[DFT (LDA)] AlMgNi2 [Fm-3m]: density of states within about 0.2 eV of the Fermi level = 0.527 states/eV per atom, mean Fermi velocity = 5.965 10⁵ m/s, shear modulus (Hill average) = 60.92 GPa, Young's modulus (Hill average) = 160.5 GPa, elastic constant C11 = 182.8 GPa, elastic constant C12 = 128.3 GPa
[PBEsol+SOC] Pt2RhSc [P4/mmm]: density of states within about 0.2 eV of the Fermi level = 0.838 states/eV per atom
[r2SCAN-L] C2NZr3 [I4/mmm]: density of states within about 0.2 eV of the Fermi level = 0.221 states/eV per atom
[DFT (r2SCAN)] AuAg4Sn [C2/m]: density of states within about 0.2 eV of the Fermi level = 0.260 states/eV per atom